First-principles data

Task: estimate the LDA on r2SCAN+rVV10 geometries result for an unsupported (100) nanosheet comprising 4 cationic layers of orthorhombic Pca21-ZrO2 (polar axis ∥ c, adsorbate-free) (remark: not checked against measurements).
Answer: E_rel of the parent crystal (reference: bulk monoclinic P21/c) 40.1 meV per cation